r²SCAN run on amorphous In-Ga-Zn oxide (In:Ga:Zn = 4:1:1), 12 Ga atoms, defect-free, quenched sample 5 (remark: not checked against measurements; a learned potential made the glass) finished: σ of the initial-state Ga 1s CLS over atoms = 0.18 eV, min. Ga 1s ΔE_B (initial state, vs. mean) = -0.37 eV, most positive initial-state Ga 1s chemical shift from the average binding energy of these gallium atoms = 0.23 eV